hexagonal VWS2Te2 (P-6m2), NM calculation
functional: rev-vdW-DF2
V/N: 20.5 Å³ per atom

Zr3Pt2NiSi3 (P3m1)
functional: DFT-PBEsol
remark: doubtful
static dielectric constant: 22.1

chalcopyrite ZnSiAs2, uniaxially strained by +3.6% along [001], zero transverse strain
functional: DFT-HSE06
calculated direct band gap: 1.799 eV
hole effective mass (harmonic mean over directions): 0.185 m₀
E(ε) − E(0): 9.582 meV per atom
uniaxial normal stress (compression negative): 4.095 GPa
experimental value: unstrained ZnSiAs2 (I-42d): smallest direct gap 2.12 eV (300 K, reflectance spectra)

hexagonal Sc3As2Te (P63/mmc)
functional: PET-OMat-S (machine-learned potential)
remark: without LO-TO splitting
highest optical phonon frequency at Γ: 261 cm^-1

Hf2Rh3 (I4/mmm)
functional: TM
density of electronic states g(E) within roughly 0.2 eV on either side of the Fermi level: 0.597 states/eV per atom

rhombohedral NbFeBiSrO6 (R3), -0.75% (0001) biaxial strain
functional: PBE0-1/3
net magnetization: 0.40 μB/atom

tetragonal MgB2S4 (I4/m)
functional: SevenNet-l3i5 (machine-learned potential)
wavenumber of the lowest-lying optical phonon at the Brillouin zone centre (negative if imaginary): 70.85 cm^-1

monoclinic GaCuTeS (Cc), -1% (001) biaxial strain
functional: DFT-PBEsol
V/N: 22.0 Å³ per atom

trigonal NiZn2Ag3Na3O6 (P31m)
functional: DFT-PBEsol
remark: doubtful: the average over energy may be far from the value at the Fermi level itself, and can even change the other way
density of electronic states g(E) within roughly 0.4 eV on either side of the Fermi level: 0.360 states/eV per atom

tetragonal Ni4Pd3Fe (I4/mmm)
functional: DFT-r2SCAN
bulk modulus: 196 GPa

rock-salt CdS (Fm-3m), at 7.5 GPa
functional: r2SCANh
calculated direct band gap: 3.547 eV
experimental value: CdS (greenockite, P63mc) at ambient pressure: band gap 2.4 eV

Ba2TiSnS6 (P4mm)
functional: DFT (LDA)
remark: doubtful: it relaxed to a cell whose proportions differ from the given one's by over 8%
V/N: 23.3 Å³ per atom

monoclinic IrRuCa2O6 (C2/m)
functional: DFT-r2SCAN
remark: doubtful: the run may have ended in a false, metastable or unconverged electronic or spin state
formation enthalpy: -1.99 eV per atom

orthorhombic TaLa3S7 (Cmcm), +2% (001) biaxial strain
functional: DFT-r2SCAN
V/N: 25.0 Å³ per atom

Ca3NdPd4 (P4/mmm)
functional: PBEsol+SOC
density of electronic states g(E) within roughly 0.2 eV on either side of the Fermi level: 1.064 states/eV per atom
maximum local spin moment: 3.022 μ_B
magnitude of the largest atomic orbital magnetic moment: 2.059 μ_B

cubic PdTa7 (Pm-3)
functional: SevenNet-0 (machine-learned potential)
G_VRH: 51.06 GPa
modulus of elasticity (Hill average): 142.0 GPa
C11: 295.7 GPa
C12: 177.9 GPa
C44: 46.41 GPa
Poisson's ratio from the Hill-averaged bulk and shear moduli: 0.391

orthorhombic Al4CO4 (Cmc21), under +2.25% shear between [010] and [100]
functional: DFT-HSE06
remark: doubtful
hole effective mass (harmonic mean over directions): 5.934 m₀

rhombohedral Be4HgSSe4 (R3m)
functional: DFT-HSE06
formation enthalpy: -0.75 eV per atom

SrLi6Zn4 (P-6m2), on the lattice of SrMg6Zn4
functional: DFT-HSE06
calculated band-gap energy: 0.00 eV

rhombohedral Mo3Hf2 (R-3m)
functional: DFT-PBEsol
V/N: 17.2 Å³ per atom

rhombohedral Pd9ScMg2 (R-3m), at 8 GPa
functional: DFT-r2SCAN
(V − V0)/V0: -4.878 %

trigonal HfCaN2O8 (P-3)
functional: DFT-PBEsol
bulk modulus: 63 GPa

orthorhombic In3Sc2Hf3 (Immm)
functional: MACE-MPA-0 (machine-learned potential)
G_VRH: 45.01 GPa
modulus of elasticity (Hill average): 115.9 GPa
Poisson's ratio from the Hill-averaged bulk and shear moduli: 0.288
vL (polycrystal): 4.074 km s⁻¹
transverse wave speed cT in a polycrystalline solid: 2.224 km s⁻¹
elastic-constant Debye temperature TD: 263.1 K

tetragonal Sn2CoNiLa (P4/nmm)
functional: PET-OMat-S (machine-learned potential)
C11: 135.4 GPa
C12: 47.20 GPa
C13: 83.55 GPa
C33: 116.1 GPa
C44: -8.51 GPa

rhombohedral CaS2C2O6F6 (R-3), (0001) biaxial strain, ε∥ = +2.4%, ε⊥ = 0
functional: evGW@r2SCAN
calculated band-gap energy: 11.23 eV

tetragonal CrCu2GeSe4 (I-42m)
functional: PET-OMat-S (machine-learned potential)
wavenumber of the lowest-lying optical phonon at the Brillouin zone centre (negative if imaginary): 56.32 cm^-1

tetragonal WCs2F5 (P4/mmm)
functional: PET-OMat-S (machine-learned potential)
V/N: 25.0 Å³ per atom

AuPdCo6In4 (P3m1)
functional: vdW-DF2
net magnetization: 0.58 μB/atom

tetragonal Pd6PtCr (P4/mmm)
functional: optB86b-vdW
density of electronic states g(E) within roughly 0.2 eV on either side of the Fermi level: 1.458 states/eV per atom
spin polarization near EF: 37.96 %
maximum local spin moment: 2.744 μ_B

Nb, -0.8% (110) biaxial strain
functional: HISS+SOC
calculated band-gap energy: 0.00 eV
experimental value: unstrained Nb (Im-3m): band gap 0 eV (a metal, no gap)

monoclinic HfLi2Na2S2O2 (C2/m)
functional: MACE-MPA-0 (machine-learned potential)
remark: without LO-TO splitting
highest optical phonon frequency at Γ: 504 cm^-1

tetragonal WTi (P42/mmc)
functional: r2SCAN+rVV10
remark: doubtful: it includes the strain energy of another functional's geometry
formation enthalpy: 0.00 eV per atom